Calculated properties

- GeSi13 (No. 5), neutral Ge on the Si site (Ge_Si) (site 2 of 7), 56-site supercell, μ_Ge at the Ge-rich limit: r2SCAN (remark: doubtful: it includes the strain energy of another functional's geometry) formation energy E_f 0.07 eV
- PtNi6AgAl8 (Cmmm), neutral Ni-on-Al antisite (8-fold site), 32-atom cell, from the pure elements: PET-OMat-S (machine-learned potential) formation energy E_f 1.03 eV
- CuPt-ordered Ga2PAs (R3m), neutral Li interstitial, 28-atom cell, from the pure elements: r2SCAN formation energy E_f 0.65 eV
- Pb4CdS5 (No. 71), neutral vacant Pb site (Va_Pb) (site 2 of 2), 30-atom cell, chemical potentials of the pure elements: optB88-vdW (remark: doubtful: it includes the strain energy of another functional's geometry) formation energy E_f 2.66 eV